Calculated properties

hexagonal Al3C3Er (P6_3/mmc)
functional: DFT-r2SCAN
mean atomic volume: 12.3 Å³/atom

hexagonal Ga3Ni2RuSc3 (P-62m)
functional: DFT-r2SCAN
Ga-site Vzz: 6.50 ×10²¹ V/m²
(Vxx − Vyy)/Vzz at the Ga site: 0.14
magnitude of e²qQ/h at the Ga site: 26.9 MHz
highest Ga NQR frequency: 13.5 MHz